Within PBEsol+D3, ordered Mg0.5Hg0.5PbP2 (I-4, no. 82) is found to have a volume per atom of 26 Å³/atom.

Within r2SCAN meta-GGA, Ga1 Mg1 Ni6 (P4/mmm, no. 123) is found to have a net spin moment of 0.3 Bohr magnetons per atom.

Mo1 Se3 Te3 W2 (P3m1, no. 156) (at 4 GPa) was studied in r2SCAN meta-GGA, where its computed Eg equals 0.0 eV.

Within HSE06 hybrid DFT, SrTaNiAs2 (I-4m2) is found to have a N(E) within ~0.2 eV of EF of 0.530 states/eV per atom.

Se1 V3 (I-42m, no. 121) was studied in SCAN+rVV10, where its computed Eg equals 0.0 eV.

Measurements on SiO2 (amorphous) find an electron mass of 0.5 m_e (film, tunnelling effective mass, thermally grown thin oxide, Fowler-Nordheim tunnelling). beta-quartz SiO2 (-1.6% uniaxial strain along [0001]) was studied in GLLB-SC, where its CBM effective mass equals 0.57 m0.

K2HfTaO6 (P4/mmm) was studied in MACE-MPA-0 (machine-learned potential), where its K0 equals 149 GPa.

Within r2SCAN meta-GGA, Li2CuIn (F-43m) is found to have a mass per unit volume of 5.166 g cm⁻³, a nearest-neighbor distance averaged over all atoms of 2.718 Å, an a of 6.276 Å and an average distance from the Cu site to its 8 nearest neighbors of 2.718 Å.

Within sX-LDA, Au1 Mg2 Sc2 (I4/mmm, no. 139) is found to have a N(E) within ~0.2 eV of EF of 0.633 states/eV per atom.

Cr3Co (Pm-3n) (+1.6% uniaxial strain along [001], other dimensions held) was studied in MEAM (force field), where its strain energy equals 3.691 meV atom⁻¹ and its tension-positive uniaxial stress equals 5.871 GPa.

Ir1 Ni1 Si4 (R-3m, no. 166) (+1.6% uniaxial strain along [0001]) was studied in DFT-LDA, where its volume per atom equals 14 Å³/atom.

Ge4 Hf1 Pd6 (P-6m2, no. 187) (on the lattice of Ni6HfGe4) was studied in HSE06 hybrid DFT, where its N(E) within ~0.4 eV of EF equals 0.267 states/eV per atom.

Fe3Pd4 (R3) was studied in r2SCAN meta-GGA, where its mass per unit volume equals 10.06 g cm⁻³, its nearest-neighbor distance averaged over all atoms equals 2.636 Å, its a equals 7.108 Å, its lattice constant c equals 6.714 Å and its average distance from the Pd site to its 12 nearest neighbors equals 2.714 Å.

ordered NbSe0.5S0.5 (Cm, no. 8) (+2% biaxial strain in the (001) plane) was studied in PET-MAD-S 1.6 (machine-learned potential), where its volume per atom equals 17 Å³/atom.

Within OFR2, Cl2 Cr1 H4 O2 (C2/m, no. 12) (spins up-up-down) is found to have a max. atomic spin moment ms of 3.665 μ_B and a ΔE relative to the FM-initialised state of -12.48 meV per Cr atom.

LaAlGe (P-6m2) was studied in WC, where its N(E) within ~0.2 eV of EF equals 0.194 states/eV per atom and its average Fermi velocity equals 3.443 10⁵ m/s.

Within HSE06 hybrid DFT, Ba1 F6 Te1 (C2, no. 5) is found to have a strong-absorption edge at α = 10 × 10⁴ cm⁻¹ of 6.020 eV, a spectral reflectance at 589 nm of 5.824 %, a refractive index n (λ = 589 nm) of 1.636, a k at 589 nm of 0.000, a refractive index n (λ = 193 nm) of 1.901 and a k at 193 nm of 0.566.

Within AM05, LiSc2NbO6 (R3) (remark: doubtful: it includes the strain energy of another functional's geometry) is found to have a ΔHf of -3.1 eV/atom.

Au1 Cl1 I2 K4 (P2/m, no. 10) was studied in DFT (PBEsol), where its volume per atom equals 38 Å³/atom.

Within r2SCAN meta-GGA, ordered HgGeP0.5As1.5 (C2, no. 5) (C2 order with 42% unlike pairs) is found to have a mass per unit volume of 6.752 g cm⁻³, a nearest-neighbor distance averaged over all atoms of 2.453 Å, an a of 8.373 Å, a lattice parameter b of 11.26 Å, a lattice constant c of 8.373 Å and an angle β between the conventional lattice vectors a and c of 90.30 °.

S2 Sc2 Se1 (R-3m, no. 166) was studied in HSE06+D3(BJ), where its computed Eg equals 2.7 eV.

Within HSE06 hybrid DFT, Co1 Fe1 Ge1 Re1 (F-43m, no. 216) is found to have a N(E) within ~0.2 eV of EF of 0.245 states/eV per atom, a spin polarisation near the Fermi level of 83.78 % and a max. atomic spin moment ms of 2.028 μ_B.

Co3 Cu1 In2 (P3m1, no. 156) (at 4.5 GPa) was studied in GAM, where its N(E) within ~0.2 eV of EF equals 1.067 states/eV per atom, its spin polarisation near the Fermi level equals -68.36 % and its max. atomic spin moment ms equals 1.851 μ_B.

La2Ni3MnSi4 (P-4m2) (on the lattice of La2Ni3MnGe4) was studied in r2SCAN meta-GGA, where its K0 equals 87 GPa.

Within DFT (PBEsol), Hf6 Mo1 Si1 (Pm-3, no. 200) is found to have a ΔHf of -0.1 eV/atom.

Within r2SCAN meta-GGA, Co1 Mn5 (Amm2, no. 38) (remark: doubtful: a missing or small moment may come from starting with too little spin, or none) is found to have a ΔHf of 0.5 eV/atom.

Within r2SCAN meta-GGA, Al5 Co2 Ru3 (P2/m, no. 10) (remark: doubtful: two programs disagree under PBEsol) is found to have a k at 589 nm of 2.389.

Within PBEsol0, ordered PdSi2.5Ge0.5P2 (P1, no. 1) is found to have a computed direct band gap of 1.805 eV.

Within r2SCAN meta-GGA, Mn3 Sn1 (P63/mmc, no. 194) (+3.6% shear strain between [0001] and [1-100]) is found to have a net spin moment of 2.8 Bohr magnetons per atom.

Pd20AgAu3 (I4/mmm) (+2.4% uniaxial strain along [110]) was studied in TM, where its N(E) within ~0.4 eV of EF equals 1.461 states/eV per atom.

Within SevenNet-l3i5 (machine-learned potential), VSn (P6/mmm) (-2% biaxial strain in the (10-10) plane) is found to have a strain energy of 8.845 meV atom⁻¹ and an average of the two in-plane principal stresses (tension taken as positive) of -3.611 GPa.

Within HSE06 hybrid DFT, PbSnTe2 (P4/mmm) is found to have a volume per atom of 33 Å³/atom.